First-principles data

With PBE+D3(BJ), we obtain for the hexagonal Sn(0001) surface (P63/mmc) (15.3 Å film with H-terminated surfaces) an E_vac − EF of 4.41 eV.
With GGA-PBEsol, we obtain for the orthorhombic SnInAg(010) surface (Amm2) (5.2 Å thick film) an E_vac − EF of 4.14 eV.